Calculated properties

At the PBEsol+D3 level, NaLuTe2 (space group P-6m2, No. 187) (remark: doubtful: it includes the strain energy of another functional's geometry) shows a total energy with respect to the P63/mmc-ordered phase of 243.2 meV atom⁻¹.
According to DFT (PBEsol), Fe3Cu (space group Cmcm) (remark: doubtful) has a total energy with respect to the P63/mmc-ordered phase of -3.509 meV atom⁻¹.
At the MACE-MPA-0 (machine-learned potential) level, YTaN2 (space group P3m1, No. 156) (P3m1 order with 12% unlike pairs) shows a total energy with respect to the P63/mmc-ordered phase of 202.3 meV atom⁻¹.
According to DFT (LDA), Y2AsSb (space group P-6m2) (remark: doubtful: it includes the strain energy of another functional's geometry) has a total energy with respect to the P63/mmc-ordered phase of 36.92 meV atom⁻¹.
According to MACE-MPA-0 (machine-learned potential), ordered Hf0.5Zr0.5C (space group P-6m2, No. 187) has a total energy with respect to the P63/mmc-ordered phase of 7.198 meV atom⁻¹.
At the revTPSS level, ScNbN2 (space group P3m1) (remark: doubtful: it includes the strain energy of another functional's geometry) shows a total energy with respect to the P63/mmc-ordered phase of 231.0 meV atom⁻¹.
According to HSE03, FeWP2 (space group P-6m2, No. 187) (remark: doubtful: it includes the strain energy of another functional's geometry) has a total energy with respect to the P63/mmc-ordered phase of 94.75 meV atom⁻¹.